PET-OMAD-S (machine-learned potential) gives a (110)-oriented surface of Ti2ZrCN2 (I4/mmm) (6.6 Å film) a surface formation energy of 1.34 J/m^2.
EAM (force field) gives a (110)-oriented surface of TaTiAl8 (P2/m) (10.2 Å film) a surface formation energy of 1.11 J/m^2.
DFT (PBE) gives a (110)-oriented surface of zincblende GaAs (12.2 Å film) a surface formation energy of 0.57 J/m^2. In the lab, it shows a surface energy of 0.76 J/m² (single crystal, (110) face, double cantilever beam).
PET-OMat-S (machine-learned potential) predicts that the (010) surface of Ta2WMo2 (Fmmm) (9.1 Å film) has a surface formation energy of 2.67 J/m^2.
DFT (PBE) predicts that the (11-20) surface of WMoN2 (P3m1) (4.4 Å film) (remark: doubtful: it includes the strain energy of another functional's geometry) has a surface formation energy of 1.33 J/m^2.
rev-vdW-DF2 predicts that a (100)-oriented surface of YPt2Si2 (P4/nmm) (4.2 Å film) (remark: doubtful: it includes the strain energy of another functional's geometry) has a surface formation energy of 1.60 J/m^2.
DFT (PBEsol) predicts that the (110) surface of half-Heusler ScAuSn (F-43m) (9.1 Å film) has a surface formation energy of 1.45 J/m^2.
SevenNet-l3i5 (machine-learned potential) predicts that a (11-20)-oriented surface of delta1-MoN (8.6 Å film) has a surface formation energy of 1.63 J/m^2.
DFT (PBE) gives the (100) surface of Cd5Se4Te (I-4m2) (4.5 Å film) a surface formation energy of 0.20 J/m^2.
PET-OMAD-S (machine-learned potential) predicts that a (100)-oriented surface of MgTaNbO6 (P-42_1m) (4.7 Å film) has a surface formation energy of 1.05 J/m^2.
DFT-LDA gives the (0001) surface of α-quartz GeO2 (P3121) (9.5 Å film) (remark: doubtful: it includes the strain energy of another functional's geometry) a surface formation energy of 0.71 J/m^2.
DFT-LDA gives the (110) surface of HfZrO4 (I41/a) (3.5 Å film) a surface formation energy of 1.21 J/m^2.
PET-OMat-S (machine-learned potential) predicts that a (11-20)-oriented surface of Fe2SeTe (P-6m2) (3.9 Å film) has a surface formation energy of 0.08 J/m^2.
DFT (PBE) predicts that a (001)-oriented surface of AuCuSn2 (Pnnm) (6.5 Å film) has a surface formation energy of 0.73 J/m^2.
PET-MAD-S 1.6 (machine-learned potential) predicts that the (11-20) surface of AlB2 (P6/mmm) (10.5 Å film) has a surface formation energy of 2.40 J/m^2.
DFT (PBEsol) predicts that a (001)-oriented surface of Ni2AuSn (Cmcm) (8.6 Å film) has a surface formation energy of 1.27 J/m^2.
PET-MAD-S 1.6 (machine-learned potential) gives a (010)-oriented surface of TaNbP2 (Imm2) (5.0 Å film) a surface formation energy of 2.83 J/m^2.
DFT (PBEsol) predicts that a (0001)-oriented surface of hexagonal MoSi2 (8.8 Å film) has a surface formation energy of 2.31 J/m^2.
PBE+rVV10L predicts that a (010)-oriented surface of Ti3MoCN (Imm2) (4.2 Å film) (remark: doubtful: it includes the strain energy of another functional's geometry) has a surface formation energy of 2.10 J/m^2.
DFT (PBE) gives a (001)-oriented surface of rocksalt ScN (Fm-3m) (18.1 Å film) a surface formation energy of 1.17 J/m^2.
EAM (force field) gives the (001) surface of W3Mo4 (C2/m) (5.2 Å film) a surface formation energy of 2.57 J/m^2.
DFT (PBEsol) gives the (100) surface of CoFe (Cmmm) (5.6 Å film) a surface formation energy of 2.87 J/m^2.
DFT (PBEsol) gives the (100) surface of LiFeP (P4/nmm) (3.6 Å film) (remark: doubtful) a surface formation energy of 1.79 J/m^2.
DFT-LDA gives a (110)-oriented surface of body-centered cubic Sr (13.2 Å film) (remark: doubtful: it includes the strain energy of another functional's geometry) a surface formation energy of 0.42 J/m^2.